First-principles data

Compound	System	Theory	Remark	Result
AlCl3(ads) → AlCl2(ads) + Cl(ads) on RuAl(100) (Al termination, F precoverage 13.0 nm⁻²)	lateral cell area: 1.07 nm²	rev-vdW-DF2	this method missed its lab check on clean surfaces' barriers; the barrier may be too high, as the path starts above the reactants' lowest state; the saddle has no imaginary mode on a rigid slab; the surface itself rearranges; the layer rearranges into a higher form than its reference, and a lower one may exist; any barrier to entering the layer is left out	energy of the transition state relative to the gas-phase reactant -1.11 eV
Ta(CH3)3Cl2_ad → Ta(CH3)2Cl2_ad + CH3_ad on H-precovered Al3Ta(110) (Al-term., 17.2 H_ad/nm²)	lateral cell area: 1.4 nm²	optB88-vdW//rev-vdW-DF2	the same calculation in rev-vdW-DF2 missed its lab check on clean surfaces' barriers; the surface itself rearranges; the layer rearranges into a higher form than its reference, and a lower one may exist; the search may have missed a lower arrangement of the layer; may include a further rebuilding of the surface; any barrier to entering the layer is left out; only an estimate, as no saddle converged; DFT didn't follow the whole path	energy of the transition state relative to the gas-phase reactant 0.22 eV
the reaction Cu(hfac)(cod)* → Cu(cyclo[CH2CH2CHCHCH2CHCHCH])(hfac)* + H* on Al-terminated θ-CuAl2(001) precovered with 1.6 hfac per nm²	1.83 nm² cell, cod: 1,5-cyclooctadiene, hfac: hexafluoroacetylacetonate	optB88-vdW//rev-vdW-DF2	the same calculation in rev-vdW-DF2 missed its lab check on clean surfaces' barriers; the barrier may be far too high, as the path may not begin at the reactant's lowest pose; the surface itself rearranges; the layer rearranges into a higher form than its reference, and a lower one may exist; the barrier may be too low, as DFT didn't follow the whole path	energy of the transition state relative to the gas-phase reactant -1.18 eV
SiH4* ⟶ SiH3* + H* on a 17.7 nm⁻² Pt-precovered, Si-terminated PtSi(011) surface (b < a < c)	lateral cell area: 1.58 nm²	r2SCAN+rVV10//rev-vdW-DF2	the same calculation in rev-vdW-DF2 missed its lab check on clean surfaces' barriers; the saddle has no imaginary mode on a rigid slab	energy of the transition state relative to the gas-phase reactant -0.29 eV
reaction Rh(CH2CHCH2)(CO)2* → Rh(CH2CCH2)(CO)2* + H* on Si-terminated MnP-type RhSi(011) (axes b < a < c) precovered with 3.8 CH2CHCH2 per nm²	lateral cell area: 1.58 nm²	rev-vdW-DF2	this method missed its lab check on clean surfaces' barriers; the layer has a lower arrangement that the search missed; the surface itself rearranges; the barrier may be too low, as DFT didn't follow the whole path; any barrier to entering the layer is left out	energy of the transition state relative to the gas-phase reactant -0.22 eV
Si2Cl6(ads) → SiCl2SiCl3(ads) + Cl(ads) on NbSi2(10-12) (Si termination, Br precoverage 5.2 nm⁻²)	lateral cell area: 1.53 nm²	RPBE//rev-vdW-DF2	DFT didn't follow the whole path	energy of the transition state relative to the gas-phase reactant 2.07 eV
reaction HBr* → Br* + H* on Al-terminated Al3Ti(110) precovered with 8.6 Br per nm²	lateral cell area: 1.4 nm²	rev-vdW-DF2	this method missed its lab check on clean surfaces' barriers; the layer has a lower arrangement that the search missed; the surface itself rearranges; counts from the reactant's rearranged layer; may include a further rebuilding of the surface	energy of the transition state relative to the gas-phase reactant 0.69 eV; energy of the transition state less that on the clean surface, both relative to the gas 0.92 eV
the reaction TiI4* → TiI3* + I* on Al-terminated γ-TiAl(110) precovered with 17.5 Al per nm²	1.37 nm² cell	optB88-vdW//rev-vdW-DF2	the same calculation in rev-vdW-DF2 missed its lab check on clean surfaces' barriers; DFT didn't follow the whole path	energy of the transition state relative to the gas-phase reactant -2.00 eV